Crystal & Space group & System & Theory & Result \\
\hline
Ba$_{2}$SrTi$_{3}$O$_{9}$ & #99 & Ga$_\text{Ti}$ (site 3 of 3), 1 out of 6 & PBE0 & calculated electronic gap between occupied and empty levels 0.000 eV \\
ordered Hf$_{0.5}$Ti$_{0.5}$NbO$_{4}$ & #47 & - & GGA-PBEsol & mean atomic volume 11.6 Å³/atom \\